At the r²SCAN+rVV10 level, Cs2Li2ThSe4 (C2/m) shows an electron effective mass of 0.82 electron masses.

According to r²SCAN+rVV10, ZnSrAsI (R-3m) has a mean Bader charge (Sr) of 1.46 e, a mean Bader charge (Zn) of 0.55 e, a mean Bader charge (As) of -1.27 e and a mean Bader charge (I) of -0.74 e.

According to r²SCAN, Th5Pa3N8 (R-3m) has a states at Fermi level with spin-orbit coupling of 0.48 per eV per atom.

At the r²SCAN level, Mn₃VNb₂ (P6₃/mmc) shows a log moment slope with log volume of 2.18 and a hydrostatic bulk modulus of 134 GPa.

According to r²SCAN shifted to the HSE06 gap + SOC, TlAtBr2 (R-3m) has a calculated onset above band gap of 0.79 eV, an onset of direct absorption at 10 per μm of 2.61 eV, a direct absorption at 589 nm of 0.00 per μm and an efficiency of an ideal solar cell 0.5 μm thick by direct absorption of 7.3 %.

At the r²SCAN level, MoNpTlO₆ (P-31c) shows a formation energy of -2.29 eV per atom.

According to r²SCAN+rVV10, Hf4Bi3S (Pmmn) has a mean Bader charge (Hf) of 1.07 e, a mean Bader charge (Bi) of -0.95 e and a mean Bader charge (S) of -1.44 e.

At the r²SCAN level, La6C2NS3 (C2/m) shows a field gradient Vzz (C) of 0.43 ×10²¹ V/m², a field gradient's asymmetry (C) of 0.01, a field gradient Vzz (N) of 0.33 ×10²¹ V/m², a field gradient's asymmetry (N) of 0.13, a quadrupole coupling size (N) of 0.163 MHz and a highest NQR line (N) of 0.127 MHz.